{"formula": "gallium mononitride (GaN)", "case": "boron on the gallium site paired with zinc on the gallium site, charge -1, C1 symmetry, local vibrational mode: the 4th highest of 8, mostly of atoms other than the defect's B, in a phonon gap", "xc": "r²SCAN", "share of the mode's kinetic energy (on the defect's B)": 0.03}
{"formula": "α-quartz silicon(IV) oxide", "case": "carbon on the oxygen site paired with a potassium interstitial defect, charge -1, C1 symmetry, local vibrational mode: the only one, in a phonon gap", "xc": "r²SCAN", "share of the mode's kinetic energy (on the defect's C)": 0.37, "share of the mode's kinetic energy (on a nearby O, the higher in share of 2 such)": 0.19, "share of the mode's kinetic energy (on a Si 1.76 Å from the defect's C)": 0.08, "share of the mode's kinetic energy (on a nearby Si, the higher in share of 2 such)": 0.06, "share of the mode's kinetic energy (on a Si 1.75 Å from the defect's C)": 0.03, "share of the mode's kinetic energy (on a nearby Si, the lower in share of 2 such)": 0.03}
{"formula": "m-hafnium(IV) oxide", "case": "carbon on the oxygen site paired with scandium on the hafnium site, charge +3, at a 3-fold site of O, C1 symmetry, local vibrational mode: the highest of 3, mainly a stretch of O-C", "xc": "r²SCAN", "share of the mode's kinetic energy (on the defect's C)": 0.63, "share of the mode's kinetic energy (on an O 1.32 Å from the defect's C)": 0.29, "share of the mode's kinetic energy (on an O 1.35 Å from the defect's C)": 0.07}
{"formula": "zinc blende SiGe", "sg": "F-43m, cubic", "case": "hydrogen interstitial defect paired with a hydrogen interstitial defect, an ordered alloy, charge 0, C2v symmetry, local vibrational mode: the 2nd highest of 4, mainly a rattling of the whole H2 molecule", "xc": "r²SCAN", "share of the mode's kinetic energy (on the other of the defect's two H)": 0.55, "share of the mode's kinetic energy (on one of the defect's two H)": 0.42, "angle of the motion from a ⟨111⟩ direction (for the other of the defect's two H) [degrees]": 18}